Simulation summary

1. monoclinic hafnium oxide [P21/c], interstitial Cu (Cu_i), spin magnetic moments of 0 and 1 μB in charge states +1 and 0, respectively: HISS (remark: one charge is never the lowest (negative U); the host also self-traps holes; such values missed their lab check) Eem for hole capture at q = 0 (vertical, if radiative) 4.40 eV
2. reaction SiI4* → SiI3* + I* on Si-terminated ZrSi2(021) (axes c < a < b): RPBE//rev-vdW-DF2 (remark: the barrier may be far too high, as the path may not begin at the reactant's lowest pose; it probably has a faster way to split; no saddle, as the path falls straight to the products) E_max(proposed path) − E(adsorbed reactant) 0.13 eV, top of the proposed energy profile, with the gas-phase reactant as the zero of energy 0.18 eV
3. bare (110) face of molybdenum, bis(ethylbenzene)molybdenum adsorbed, supercell area of 1.12 nm²: r2SCAN+rVV10 (remark: crowded by its periodic images; the adsorbed molecule has a nearly broken bond) change in the surface-normal dipole moment per cell on adsorption, positive if its positive end is on the vacuum side 1.06 e Å, Φ(with adsorbate) − Φ(without adsorbate) -1.78 eV, adsorption-energy ZPE correction -0.32 eV, adsorption entropy ΔS_ads at 250 °C and 1 bar, harmonic approximation -231 J/(mol K)
4. the gas-phase dissociation GeCl2(NEtMe)⁻ → GeCl2 + NEtMe⁻: ωB97M-V//ωB97X-D3(BJ) (remark: not checked against measurements) ΔE of dissociation at 0 K 3.64 eV
5. the reaction Si3H8* + Cl* → SiH3SiH2SiH2* + HCl* on Si-terminated tetragonal WSi2(112): harmonic transition-state theory on r2SCAN+rVV10//rev-vdW-DF2 (remark: the same calculation in rev-vdW-DF2 missed its lab check on barriers) 200 °C forward rate constant per site at unit coverages, log10(k/s⁻¹) -2.5, 300 °C forward rate constant per site at unit coverages, log10(k/s⁻¹) 0.0, 400 °C forward rate constant per site at unit coverages, log10(k/s⁻¹) 1.9, lg(k_rev/s⁻¹) at 300 °C, site-normalised, unit coverages 5.0
6. β-gallium oxide [C2/m], interstitial C (C_i), spin magnetic moments of 0 and 1 μB in charge states +2 and +1, respectively: DFT-HSE06 (remark: one charge is never the lowest (negative U); the host also self-traps holes; from an extrapolated curve; such barriers missed their lab check, and real ones can be far lower) activation barrier for capture of a hole at charge +1, Marcus model 0.89 eV
7. CH3C(O)NCH2* + O* → CH3C(O)NCH* + OH* on Co(0001): rev-vdW-DF2 C-H separation at the saddle point for the dissociating bond 1.46 Å, H-O separation at the saddle point for the nascent bond 1.24 Å, absolute value of the transition-state imaginary frequency, frozen slab 1500 cm⁻¹, net charge on the adsorbate at the saddle point (Bader partitioning) -1.48 e, E_ZPE(TS) − E_ZPE(IS) -0.15 eV
8. cubic nickel disilicide (NiSi2) [Fm-3m], randomly distributed Ni vacancies, c = 12.1/100 per lattice site, or 36% relative to Ni sites only: LDA on PBEsol geometries electronic density of states at the Fermi energy, N(EF) 0.32 states/(eV atom)